YScInN3 [P2/m], C substituting for N (next to 3 In, 1 Sc and 2 Y), 1 in 12
functional: DFT (r2SCAN)
theoretical widest gap near the Fermi level: 1.200 eV
theoretical gap between filled and empty levels: 0.000 eV

Tl₂MnGeCl₆ [#148], neutral chlorine self-interstitial (Clᵢ), pure-element reservoirs, 30-atom supercell
functional: DFT-LDA
remark: not the ground state; doubtful: it includes the strain energy of another functional's geometry
formation energy: -0.77 eV

(0 1 0) Sr₂Ag₂Ge surface [#15], 8.9-Å-thick slab
functional: HSEsol
remark: doubtful: it includes the strain energy of another functional's geometry
surface energy: 0.74 J/m2

ZnAl2SnN4 [Pm], In substituting for Sn, 1 in 4
functional: hybrid DFT (HSE06)
substitution energy: 1.43 eV

(1 1 0) La₃PdZn surface [#12], 10.4-Å-thick slab
functional: SG4
remark: doubtful: it includes the strain energy of another functional's geometry
surface energy: 1.02 J/m2

(1 1 0) IrPtGe₄ surface [#141], 4.2-Å-thick slab
functional: DFT (r2SCAN)
mean distance to the nearest neighbour: 2.485 Å
distance between the film's outermost nuclei: 2.177 Å
shortest distance between two atoms: 2.414 Å

Ti6IrCo [I4/mmm], (100) surface, 8.5 Å film
functional: DFT (r2SCAN)
remark: doubtful
density of states within about 0.2 eV of the Fermi level: 0.867 states/eV per atom
spin polarisation near the Fermi level: 11.34 %
largest spin moment on one atom: 1.464 μB

(11-20) CuAlF₆ surface [#148], 9.7-Å-thick slab
functional: hybrid DFT (HSE06)
ionization potential: 11.49 eV